WSi2 (No. 139), V_Si defect
functional: r2SCAN + dilute-defect thermodynamics
remark: not checked against measurements; may not be converged with the cell's size
low-temperature effective formation energy at exact stoichiometry: 2.06 eV

TiSi2 (Cmcm), Ti on Si's site, the 4c Si site whose nearest neighbor is Si at 2.38 Å
functional: r2SCAN + dilute-defect thermodynamics
remark: not checked against measurements
low-temperature effective formation energy at exact stoichiometry: 2.33 eV

ZrSi2 (Cmcm), Zr vacancy
functional: r2SCAN + dilute-defect thermodynamics
remark: not checked against measurements
low-temperature effective formation energy at exact stoichiometry: 1.04 eV

Ni2Si (No. 62), Ni_i defect
functional: PBEsol + dilute-defect thermodynamics
remark: not checked against measurements; a host atom left its site as it relaxed; may depend on the cell's size
low-temperature effective formation energy at exact stoichiometry: 3.42 eV

CoSi (No. 198), Si_Co defect
functional: RPBE + dilute-defect thermodynamics
remark: not checked against measurements; may not be converged with the cell's size
low-temperature effective formation energy at exact stoichiometry: 3.53 eV

Mo3Si (No. 223), Mo_Si defect
functional: r2SCAN + dilute-defect thermodynamics
remark: not checked against measurements
low-temperature effective formation energy at exact stoichiometry: 1.95 eV

RuAl (No. 221), Al_i defect, having pushed one Ru off its site
functional: PBEsol + dilute-defect thermodynamics
remark: not checked against measurements; may not be converged with the cell's size; may depend on the cell's size
low-temperature effective formation energy at exact stoichiometry: 5.77 eV

Ni5Al3 (No. 65), Ni_Al defect, the 4j Al site, with the a axis shorter than b
functional: PBEsol + dilute-defect thermodynamics
remark: not checked against measurements
low-temperature effective formation energy at exact stoichiometry: 1.04 eV